## Al2SiO5 (space group Pnnm), Te_Si, sublattice concentration 1/4
r2SCAN results
substitution energy: 8.3 eV

## RhAgF6 (space group R-3), Cu substituting for Ag, 1 in 4
PET-OMat-S (machine-learned potential) results
substitution energy: -0.6 eV

## YSc2Pt9 (space group P4/mmm), Ta substituting for Sc, 1 in 4
MACE-MPA-0 (machine-learned potential) results
substitution energy: 1.0 eV

## Al6Ge5 (space group R-3c), Au_Ge (6-fold site), sublattice concentration 1/20
HSE06 results
remark: doubtful: it includes the strain energy of another functional's geometry
substitution energy: 0.2 eV

## SrAuCuGe2 (space group I-4m2), Al_Ge, sublattice concentration 1/10
HSE06 results
substitution energy: 0.0 eV

## thortveitite-type In2Ge2O7, B_Ge, sublattice concentration 1/6
SevenNet-0 (machine-learned potential) results
substitution energy: 0.4 eV

## Y2CoS2Te2O14 (space group P-1), Hf_Y, sublattice concentration 1/4
HSE06 results
remark: doubtful: it includes the strain energy of another functional's geometry
substitution energy: 2.5 eV

## Ge6Si5C3 (space group Cm), P_C (next to 4 Ge), sublattice concentration 1/6
PET-OMat-S (machine-learned potential) results
substitution energy: -1.5 eV

## Sc4InSnC2 (space group P-6m2), La_Sc (site 1 of 2), sublattice concentration 1/16
MACE-MPA-0 (machine-learned potential) results
substitution energy: 1.4 eV

## HgZnSe2 (space group I-42d), Bi_Hg, sublattice concentration 1/10
HSE06 results
substitution energy: 1.7 eV

## Y3Sc2GaN6 (space group Cm), C_N (next to 2 Ga, 3 Sc and 1 Y), sublattice concentration 1/18
PBEsol results
substitution energy: 3.2 eV

## MgAlB4 (space group P6/mmm), In substituting for Mg, 1 in 4
MS-B86bl results
remark: doubtful
substitution energy: 2.3 eV

## 4H-ZnS, I_S (site 2 of 2), sublattice concentration 1/16
PBEsol results
remark: doubtful: the cell, or its vacuum, may be too small for this result
substitution energy: 2.5 eV

## Cu2InGaS4 (space group I-42m), Hg substituting for Cu, 1 in 8
PBEsol results
remark: doubtful: two programs disagree under PBEsol
substitution energy: 1.5 eV

## Rh2CuGe (space group Fm-3m), Fe_Rh, sublattice concentration 1/16
r2SCAN+rVV10 results
substitution energy: 1.3 eV

## SnS2 (space group I41/amd), Fe_Sn, sublattice concentration 1/8
r2SCAN results
substitution energy: 0.9 eV

## Ba2RuInO6 (space group Fm-3m), Cl_O, sublattice concentration 1/18
r2SCAN+D3(BJ) results
remark: not the ground state; doubtful: it includes the strain energy of another functional's geometry
substitution energy: 2.3 eV

## β-MoGe2, Sr_Mo, sublattice concentration 1/9
PBEsol results
substitution energy: 3.0 eV

## ZrTi2TaN4 (space group P2/m), V substituting for Ta, 1 in 4
PBEsol results
substitution energy: 0.1 eV

## Fe5B2Si (space group I4/mcm), Mn substituting for Si, 1 in 4
r2SCAN results
substitution energy: 2.5 eV

## AuCuAl (space group Ama2), In_Au, sublattice concentration 1/12
r2SCAN results
remark: doubtful
substitution energy: 1.0 eV

## Cs2TlSb (space group Imm2), As_Sb, sublattice concentration 1/9
PBEsol results
substitution energy: 0.1 eV

## ε-TaN (space group P-62m), Na_Ta (6-fold site), sublattice concentration 1/18
PET-OMat-S (machine-learned potential) results
substitution energy: 2.5 eV

## GaSe (space group P-6m2), B_Se (site 1 of 2), sublattice concentration 1/16
rVV10 results
substitution energy: 3.7 eV

## Zn3BPO7 (space group Cm), S_O (site 1 of 9), sublattice concentration 1/28
SevenNet-l3i5 (machine-learned potential) results
substitution energy: 2.9 eV

## CaAl2Te4 (space group Cccm), Bi_Te (site 2 of 2), sublattice concentration 1/16
SevenNet-l3i5 (machine-learned potential) results
substitution energy: 1.6 eV

## Y8Sb3PTe4 (space group R-3m), Pb_Sb, sublattice concentration 1/6
r2SCAN results
substitution energy: 1.2 eV

## Ca2AlGeAs (space group P-1), Pb_As, sublattice concentration 1/6
AM05 results
remark: doubtful: it includes the strain energy of another functional's geometry
substitution energy: 2.4 eV

## Ta2TiC3 (space group P-3m1), Cl_C (site 4 of 4), sublattice concentration 1/24
r2SCAN results
substitution energy: 3.1 eV

## Cd5ZnSe5Te (space group Pmm2), Sb_Cd (site 5 of 5), sublattice concentration 1/10
SevenNet-l3i5+D3(BJ) (machine-learned potential) results
substitution energy: 1.7 eV

## tetragonal VIr, Pb_Ir, sublattice concentration 1/16
r2SCAN results
substitution energy: 2.2 eV

## ZrNi4In (space group F-43m), Al_In, sublattice concentration 1/4
mBEEF results
remark: doubtful: it includes the strain energy of another functional's geometry
substitution energy: -0.7 eV